formula; symmetry; system; method; surface energy per unit area [J/m2]
monoclinic SnSiO3; P2/c, No. 13; (010) face, terminated by Sn2O2 (out of Sn2O6), with 4 O (out of Sn2O6) and 2 Si beneath; r²SCAN; 0.54
monoclinic BaCrP2O8; C2/m, No. 12; (11-2) face, O-terminated, with O and 2 O beneath; r²SCAN; 0.71
Ruddlesden-Popper RuBa2O4; -; (001) face, O-terminated, with Ba beneath; r²SCAN; 0.47
tetragonal Ga5Co4Mn; P4/mmm, No. 123; (100) face, terminated by half a plane of Ga, with MnCo4 beneath; r²SCAN; 1.99
tetragonal In5AgTe8; P-42m, No. 111; (103) face, terminated by 2 Te, with In beneath; r2SCAN+rVV10; 0.48
monoclinic GaK3Te3; P21/c, No. 14; (100) face, KTe-terminated, with K beneath; r2SCAN+rVV10; 0.22
triclinic Fe3F8·2H2O; P-1, No. 2; (111) face, terminated by 2 H, with O, half a plane of F and F beneath; r2SCAN+U; 0.43
C15 Laves phase BaPd2; Fd-3m; (111) surface, ending in half a plane of Pd over Ba; r²SCAN; 0.83
C15 Al2Sc; Fd-3m, No. 227; (110) face, terminated by half a plane of Al, with ScAl beneath; r²SCAN; 1.51
monoclinic Na2SrMgP2O8; C2/c, No. 15; (110) face, terminated by O (out of NaPO2), with O, NaPO, NaPO (out of NaPO2) and O beneath; r²SCAN; 1.07
orthorhombic Au3Ba2; Cmcm, No. 63; (010) face, Ba-terminated, with Au beneath; r²SCAN; 0.33
rhombohedral CaAl2O7B2; R-3c, No. 167; (0001) face, terminated by half a plane of Ca, with O3B beneath; r²SCAN; 1.02
bandylite (CuBO4H4Cl); -; (102) face, terminated by Cl (out of Cu2O2H2Cl2), with H (out of OH), O (out of BO), half a plane of H, half a plane of H, O, B (out of BO), O (out of OH), Cu2O2H2Cl (out of Cu2O2H2Cl2) and OH beneath; r²SCAN; 0.30
rhombohedral CaSrO2; R-3m, No. 166; (10-17) face, terminated by half a plane of Sr, with O beneath; r²SCAN; 1.04
hexagonal Ni2Ge; P63/mmc, No. 194; (11-20) face, Ni2Ge-terminated, with Ni2Ge beneath; r²SCAN; 1.44
orthorhombic WO5P; Pna21, No. 33; (010) face, O2P-terminated, with O beneath; r2SCAN+U; 1.13
rhombohedral SbSiSe3; R-3, No. 148; (10-14) face, Se-terminated, with Se, Sb and Si beneath; r2SCAN+rVV10; 0.32
tetragonal MnTbSi; P4/nmm, No. 129; (102) face, Si-terminated, with Tb and Mn beneath; r²SCAN; 1.69
monoclinic CuBS2; P21, No. 4; (10-1) face, B-terminated, with S beneath; r²SCAN; 0.39
alpha-Ta2SrO6; -; (010) face, terminated by half a plane of SrO2, with O beneath; r²SCAN; 1.17
Heusler ScCu2Ga; Fm-3m; (110) surface, ending in ScCu2Ga over ScCu2Ga; r²SCAN; 1.53
SrAu2; Imma; (101) surface, ending in Sr over 2 Au; r²SCAN; 0.92
cubic In4As3P; P-43m, No. 215; (100) face, terminated by half a plane of As, with 2 In beneath; r2SCAN+rVV10; 0.91
monoclinic Bi2Ba; P21/m, No. 11; (100) face, Ba-terminated, with Bi beneath; r2SCAN+rVV10; 0.60
ZnPt(CN)4; P42/mcm; (111) surface, ending in half a plane of Pt over ZnCN; r²SCAN; 0.66
KNiPO4·H2O; Pmn21; (100) surface, ending in O over H; r2SCAN+U; 0.60
orthorhombic CrScZnS4; Imma, No. 74; (110) face, terminated by half a plane of Zn, with S beneath; r²SCAN; 0.68
rhombohedral MoSc6O12; R-3, No. 148; (10-11) face, terminated by 2 O, with Sc beneath; r²SCAN; 1.43
FeCuSb; P4/nmm; (001) surface, ending in Sb over Cu; r²SCAN; 0.46
triclinic K2CdSbS4H; P-1, No. 2; (001) face, H-terminated, with S, K and Cd beneath; r2SCAN+rVV10; 0.34
rhombohedral Fe5NiO8; R-3m, No. 166; (10-11) face, terminated by half a plane of Fe, with Fe and 4 O beneath; r²SCAN; 1.64
La4O4Se3; Amm2; (100) surface, ending in half a plane of LaOSe over LaO; r²SCAN; 0.81